Computed values

formula, symmetry, system, method, result
Zr3C, R3m, -, r²SCAN, atomic volume 19.1 Å3/atom
Tb4FeNi3C3, Ama2, -, r²SCAN, formation energy per atom -0.34 eV per atom
AgGe4As3, P-43m, start: HSE06, G0W0 from HSE06 with spin-orbit coupling, "classification margin from one-shot GW 0.14 eV; E_inv (G0W0, negative for inverted bands) -0.84 eV; lasting inversion energy from one-shot GW -0.14 eV"
NiSe4, P1, -, r2SCAN+rVV10, D_calc 5.47 g/cm3; decomposition energy (negative if stable) 31 meV per atom; cohesive energy (E_coh) 3.32 eV per atom; DOS(E_F) 0.25 per eV per atom
RbFeSiO4, P31c, -, r2SCAN+U, incompressibility 55 GPa
MoMn3Al2Ge2, P-4m2, -, r²SCAN, incompressibility 123 GPa
ScB, P3m1, -, r²SCAN, formation energy per atom -0.43 eV per atom
Cs3AgI2, P-3m1, -, r²SCAN, formation energy per atom -1.14 eV per atom
Ti5FeSb6, P-3m1, -, r²SCAN, incompressibility 91 GPa
CaAgCuCl4, Pnma, -, r²SCAN, formation energy per atom -1.49 eV per atom
PtAgC, P-3, -, r²SCAN, D_calc 12.39 g/cm3; decomposition energy (negative if stable) 52 meV per atom; cohesive energy (E_coh) 5.39 eV per atom; DOS(E_F) 0.26 per eV per atom
CuIrO3, P2/m, -, r²SCAN, atomic volume 11.0 Å3/atom
Mn2InTiTe5, P1, -, r2SCAN+rVV10, formation energy per atom -0.60 eV per atom
lithium manganate, Imma, -, r2SCAN+U, theoretical band gap after complete Li removal 2.26 eV
(11-20) Mn2Fe2Co surface, R-3m, -, r²SCAN, E_vac − E_F 4.49 eV
CsHgTeO3, R-3m, -, r²SCAN, atomic volume 24.6 Å3/atom
MoGe3P5, P63/mmc, -, r2SCAN+rVV10, atomic volume 20.0 Å3/atom
Mn4Ge, I4/m, -, r²SCAN, atomic volume 14.2 Å3/atom
WRu3, P63/mmc, -, isotropic Eliashberg theory in r2SCAN, r2SCAN superconducting transition temperature from isotropic Eliashberg theory 9.2 K
La2NbO5, Cm, -, r²SCAN, net magnetization 0.00 μB per atom
MgNiFe2O6, P-3m1, -, r2SCAN+U, atomic volume 10.2 Å3/atom
TcCCl7, P-1, -, r2SCAN+rVV10, net magnetization 0.00 μB per atom
BaCrHfO6, P21, -, r²SCAN, net magnetization 0.00 μB per atom
TaMn3Co4, I4/mmm, -, revTPSS, highest magnetic moment on any atom 2.65 μB; volume magnetization μ_0M 0.30 T; magnitude of the spin polarization at the Fermi level 11 %